Simulation summary

When monoclinic ordered YSn₀.₅Ge₀.₅ (C2/m) ((4,4) superlattice) is calculated with r2SCAN meta-GGA, the average distance from Sn to its 9 nearest neighbors is 3.128 angstrom and the average distance from Ge to its 9 nearest neighbors is 3.015 angstrom.